Computed values

Q: What does rigid-ion Morse (force field) give for CaZrO3 (Cm) (-2.4% biaxial strain in the (010) plane) (remark: doubtful: it relaxed to a cell whose proportions differ from the given one's by over 8%)?
A: The strain energy is 10.56 meV/atom and the mean in-plane stress σ$_∥$ (positive = tensile) is -5.242 GPa.

Q: What does PET-OMat-S (machine-learned potential) give for SnF$_2$ (P4$_1$2$_1$2) (+0.8% uniaxial deformation along [100])?
A: The strain energy is 0.025 meV/atom and the axial stress under uniaxial loading (tensile positive) is 0.065 GPa.

Task: estimate the optB86b-vdW result for cristobalite-type BAsO$_4$ (I$\bar{4}$) ((001) biaxial strain, ε = -1.5%).
Answer: strain energy 1.273 meV/atom and mean in-plane stress σ$_∥$ (positive = tensile) -0.898 GPa

Task: estimate the GFN1-xTB (tight binding) result for SnPb3Se4 (Cmmm) (+1.5% biaxial strain in the (001) plane).
Answer: strain energy 5.862 meV/atom and mean in-plane stress σ$_∥$ (positive = tensile) 2.457 GPa

Q: What does rev-vdW-DF2 give for Mo$_3$WS$_8$ (Imm2) (-3% axial strain along [001] at fixed cross-section)?
A: The strain energy is 12.59 meV/atom and the axial stress under uniaxial loading (tensile positive) is -7.522 GPa.

Q: What does rev-vdW-DF2 give for MoWTe$_4$ (Cm) (-0.8% uniaxial deformation along [010])?
A: The strain energy is 0.641 meV/atom and the axial stress under uniaxial loading (tensile positive) is -0.975 GPa.

Q: What does SevenNet-l3i5 (machine-learned potential) give for a nanosheet of Zr$_2$SSe$_2$Te (strained -1% along both in-plane axes)?
A: The strain energy is 1.682 meV/atom and the mean in-plane 2D stress (positive = tensile) is -0.652 N/m.

Task: estimate the PBE+D3 result for HgCdI$_4$ (P$\bar{4}$m2) (under biaxial strain of -2.25% in the (001) plane, other dimensions fixed).
Answer: strain energy 4.914 meV/atom and mean in-plane stress σ$_∥$ (positive = tensile) -0.906 GPa